First-principles data

Si [Fd-3m], ordered alloy with N on 1 of 16 Si sites, charge-neutral Si15N cell with R3m symmetry, sheared on the (111) plane in the [11-2] direction, remaining stresses relaxed to zero | r²SCAN (remark: the cell distorts with no load, and only one orientation of that was followed) | distance between the Si-Si neighbours that the load stretches most (at 14% shear strain) 2.363 Å | distance between the Si-Si neighbours that the load stretches most (at 15.8% shear strain) 2.367 Å | distance between the Si-Si neighbours that the load stretches most (at 16.2% shear strain) 2.371 Å